First-principles data

AgTi7 (Fm-3m) by r2SCAN => volumetric mass density 5.313 g/cc, mean NN distance 2.903 Å, cell parameter a 8.212 Å, average of the 12 shortest interatomic distances from the Ti site 2.903 Å
Sc3HfN4 (Cmmm), -3% uniaxial strain along [001], other dimensions held by TM => N(E) within ~0.2 eV of EF 0.137 states/eV per atom